First-principles data

trigonal AcGeIrO6 (P-31c)
functional: HSE06 hybrid DFT
theoretical band gap E_g: 1.60 eV

trigonal NaHgGaF6 (P-31c)
functional: r2SCAN meta-GGA
electron DOS effective mass: 0.65 m_0
electron effective density of states (Nc) at 300 K: 1.3e+19 cm⁻³
energy separation to the next conduction band: 0.86 eV
hole effective mass m_h*: 18 m_0
hole density-of-states effective mass: 26 m_0
N_v at 300 K: 3.3e+21 cm⁻³

CmSiS3 (P21/c)
functional: r2SCAN meta-GGA
formation enthalpy: -1.48 eV per atom

orthorhombic CaCoNb2N4 (Cmcm)
functional: r2SCAN meta-GGA
density of states at the Fermi level: 0.10 per eV per atom

MgRhAsO6 (P-31c)
functional: r2SCAN meta-GGA
shortest As–O distance: 1.83 angstrom
shortest Rh–O distance: 1.95 angstrom
shortest Mg–O distance: 2.12 angstrom

trigonal BaCrV2O8 (P-3m1)
functional: r2SCAN+U
formation enthalpy: -2.51 eV per atom

monoclinic IrPt2B2 (C2/m)
functional: r2SCAN meta-GGA
interband part of Im ε(ω) at a photon energy of 3 eV: 14
interband part of Im ε(ω) at a photon energy of 5 eV: 10

orthorhombic lithium magnesium germanate (Pmn21)
functional: r2SCAN meta-GGA
Ge 4s orbital occupancy per atom: 0.5
VBM-referenced center of mass of the occupied Ge 4s partial DOS: -5.91 eV
Ge 4p orbital occupancy per atom: 1.0
VBM-referenced center of mass of the occupied Ge 4p partial DOS: -3.17 eV
O 2p orbital occupancy per atom: 5.3
VBM-referenced center of mass of the occupied O 2p partial DOS: -1.47 eV